Simulation summary

At the r²SCAN with HSE06 band edges level, sulfur replacing nitrogen (S_N) in Y(CN2)F [P2_1/m] (Wyckoff position 2e at (0.56, 0.25, 0.78), chemical potentials fixed by the host's decomposition products) shows a defect formation energy of the +1 charge state for EF at the valence band edge of 1.23 eV, a defect formation energy of the 0 charge state for EF at the valence band edge of 4.02 eV and a defect formation energy of the -1 charge state for EF at the valence band edge of 7.03 eV. At the HSE06 level, Cr on Hf's site in HfTiO4 [P2/c] (remark: further charges may be stable) shows a charge-state transition level (-/2-) referenced to the VBM of 4.31 eV and a charge-state transition level (-/2-) under the CBM of 0.52 eV.